DFT results

At the PBE0-D3(BJ)/SMD//B3LYP-D4 level, the reaction in water of the OH⁻ anion with the silicon nitride model compound Si(NHSiH₃)₂F-NHSiH₃ to break the Si–N bond (3 additional explicit water molecules, 1 M etchant, associative mechanism) (remark: this method missed its lab check; ωB97M-V's Si-N barriers are far below those from measured etch rates) shows a free energy of activation ΔG_act (25 °C, max. rise from reactants or any prior minimum) of 57.2 kJ/mol and a log10 of the reaction rate per bond in 1/s from the Eyring equation at 25 °C with 1 M etchant of 2.8. At the harmonic transition-state theory on r²SCAN+rVV10//rev-vdW-DF2 level, H transfer from adsorbed NH₂ to the Ni/Si-terminated NiSi(010) surface (unit cell with b < a < c) to give NH* and H* (remark: the same calculation in rev-vdW-DF2 missed its lab check on barriers) shows a log10 k_f(200 °C) in s⁻¹ of 2.8, a log10 k_f(300 °C) in s⁻¹ of 4.6, a log10 k_f(400 °C) in s⁻¹ of 5.9 and a log10 k_b (s⁻¹ per site, unit coverages) at 300 °C of 0.0. According to ωB97M-V/SMD//B3LYP-D4 with 12 explicit outer waters plus a DLPNO-CCSD(T) correction found without them, the aqueous equilibrium [SnCl3(OH)3]²⁻ + Cl⁻ + H⁺ ⇌ [SnCl4(OH)2]²⁻ + H2O (remark: not checked against measurements, and ωB97M-V/SMD's mean absolute error on binding constants is 1.8 log units) has a base-10 logarithm of the equilibrium constant at 25 °C of 2.6. At the PBE0-D3(BJ) on r²SCAN+rVV10 geometries level, the reaction B-N + HF → B-F + H-N of one molecule with one B-N bond in sp²-hybridized amorphous BN (attack on the B of an BN3 unit at one 1.48 Å bond chosen for a low saddle point, leaving N shared by 3 B at 102° and 143° to that bond) (remark: the glass is a bond-switching model) shows a computed Γ-point band gap of the cell before the molecule is introduced of 4.21 eV, a computed Γ-point electronic gap of the cell in the initial state (molecule in place, not yet reacted) of 4.11 eV and a computed product-state energy gap of the cell at the Gamma point of 4.29 eV.